Computed values

rev-vdW-DF2 run on the reaction TiCpCl3* → TiCpCl2* + Cl* on Al-terminated Al3Ti(110) precovered with 5.0 C2H5 per nm², 1.4 nm² cell (remark: the program warned about an electronic state; the layer rearranges into a higher form than its reference, and a lower one may exist) finished: dTS(Ti-Cl), breaking bond = 3.11 Å, transition-state imaginary-mode wavenumber with immobile slab atoms, sign dropped = 59 cm^-1, E_ZPE(TS) − E_ZPE(IS) = -0.03 eV